First-principles data

We ran RPBE on r2SCAN+rVV10 geometries on a short-circuited SrNbO3/KNbO3/SrNbO3 (001) capacitor with a tetragonal P4mm film and NbO2-terminated electrodes (17 cation planes thick, ending in KO, cubic perovskite SrNbO3 strained to fit the film, abrupt single-domain model, polarity named as it started) (remark: the same calculation in HSE06 missed its lab check; the film lost most of its polarization as it relaxed; sensitive to the k-mesh; carriers spilled into the film in r2SCAN+rVV10, so barriers and fields reflect a pinned band edge, not the interface; rough, as the potential in the film isn't linear) and found that its n-type Schottky barrier with polarisation pointing away from the interface is -0.47 eV, its electron injection barrier at the electrode to which the polarization points is -0.47 eV, its hole SBH at the interface on the tail side of the polarization vector is 2.08 eV and its hole Schottky barrier height with polarization pointing toward the interface is 2.08 eV.

We ran HISS on P_Si–Va_O in α-quartz SiO2 [P3_221] (overall spin moment 0 μB when the defect charge is +1, 1 μB when it is 0, metastable arrangement when it is 0) (remark: the carrier changes its orbital on the way; such barriers missed their lab check, and real ones can be far lower) and found that its Marcus barrier for conduction-band electron capture by the +1 charge state is 0.00 eV and its Marcus activation energy for hole capture by the defect in charge state 0 is 1.73 eV.

We ran DFT (r2SCAN) on an O atom (bonded to 2 In and 2 Ga; to 1 In and 2 Ga without the defect; 2.21 Å from the defect) at an O vacancy (charge 0; the missing O was bonded to 1 In and 2 Ga; nearest metals Ga at 1.3 Å, Ga at 1.6 Å, In at 2.2 Å, In at 3.4 Å and Ga at 3.4 Å) in non-crystalline In–Ga–Zn oxide with [In]:[Ga]:[Zn] = 1:4:1 (remark: such values missed their lab check; a learned potential made the glass) and found that its ¹⁷O C_Q is -3.72 MHz and its asymmetry parameter η of the electric field gradient tensor is 0.73.

We ran PBE0-D3(BJ)//ωB97X-D3(BJ) on the gas-phase ion-pair formation e⁻ + Ru(CO)3(NMe3) → Ru(CO)2(NMe3)⁻ + CO⁺ + e⁻ (remark: not checked against measurements) and found that its minimum energy thermochemically required for the reaction at 0 K is 15.20 eV.

We ran DFT (LDA) on rutile-phase TiO2 doped substitutionally with 1 La in place of Ti and interstitially with 1 Li per 8 formula units (configuration: lowest energy found, geometry: stress-free, space group: P1, axes: ideal rutile with a ≤ b, single domain, 0 K, fixed strain) (remark: the same calculation in r2SCAN+rVV10 missed its lab check; the rutile cell is partly reconstructed; the cell is polar, so this may be a frozen ferroelectric's response; undoped rutile TiO2 comes out much too soft) and found that its relative permittivity ε_r in the c direction from the D–E chord between ±1 MV/cm is 51.8, its P(1 MV/cm) − P(0) along c in the stiffer sense is 4.30 μC/cm², its stored energy density at 1 MV/cm along c (stiffer field polarity) is 2.12 J/cm³, its dielectric polarization induced by a c-axis bias of 1 MV/cm of the softer polarity is 4.69 μC/cm² and its energy storage density at 1 MV/cm in the softer direction along the c axis is 2.38 J/cm³.

When the etch step HCl(g) → Cl (on 1 Al and 2 Ni) + H (on 1 Al and 1 Ni) (HCl breaking its H-Cl bond) on clean NiAl(110) slab (periodic surface cell, 0.92 nm² in area) is calculated with r2SCAN+rVV10, the Bader charge of the reacting Cl at the TS is -0.48 e and the Bader charge of the reacting H at the TS is 0.21 e.

When the (10-14)[1-210] symmetric tilt grain boundary in hcp Hf is calculated with DFT (r2SCAN), the shortest Hf–Hf interatomic distance is 2.79 Å.

When (1-ethyl-1,4-cyclohexadiene)(ethylbenzene)ruthenium adsorbed on a full inhibitor layer of butanethiol (bound by BuSH → C4H9S* + ½ H2; 5.6 per nm²), less one molecule per cell, on bare TiN(100) (1.78 nm² cell) is calculated with transition-state theory on optB88-vdW//r2SCAN+rVV10 (remark: not checked against measurements; the reference layer relaxed to a lower form; with estimated vibrations), the base-10 logarithm of the rate constant for desorption of the intact molecule in s⁻¹ at 150 °C is 9.8, the base-10 logarithm of the rate constant for desorption of the intact molecule in s⁻¹ at 250 °C is 11.6 and the base-10 logarithm of the rate constant for desorption of the intact molecule in s⁻¹ at 350 °C is 12.8.

We ran ωB97M-V//ωB97X-D3(BJ) on gaseous GeMe3Br (name: bromotrimethylgermane) (remark: the ion is at best metastable) and found that its contribution of germanium 4p atomic orbitals to the molecular orbital holding the excess electron in the dissociated anion is 66 %, its contribution of carbon 2p atomic orbitals to the molecular orbital holding the excess electron in the dissociated anion is 12 %, its contribution of germanium 4s atomic orbitals to the molecular orbital holding the excess electron in the dissociated anion is 9 %, its contribution of hydrogen 1s atomic orbitals to the molecular orbital holding the excess electron in the dissociated anion is 9 % and its RMS orbital radius r_rms of the additional electron in the fragmented negative ion is 1.9 Å.

When C on Al's site in wurtzite AlN [P63mc] (charge 0, spin 1/2, about Cs symmetry, nucleus: C with 3 N at 1.48 to 1.49 Å, part of the defect and with the most spin) is calculated with r2SCAN on HSE06 geometries (remark: in a test radical the isotropic part was over 25% off the all-electron value), the ¹³C Fermi contact term a is 180 MHz and the axial component b of the carbon-13 hyperfine tensor (A∥ = a + 2b) is 80.1 MHz.

When Pd5Pb3 [C2/c] (r²SCAN geometry, cell setting with c < b < a) is calculated with DFT (r2SCAN), the average Fermi velocity is 4.26 ×10⁵ m/s.

When a surface O atom (bonded to 4 Al; 0.1 Å below the adsorbate-free surface's top heavy atom) beside the adsorbed product of the step MoCl5 → MoCl4* + Cl* on bare (0001) surface of α-Al2O3 (adsorbed at a surface density of 0.73 × 10¹⁴ per cm²) is calculated with r2SCAN+rVV10 (remark: the product may have lower forms), the distance from O to its nearest bonded Al neighbour is 1.73 Å and the max. O-Al bond distance is 2.01 Å.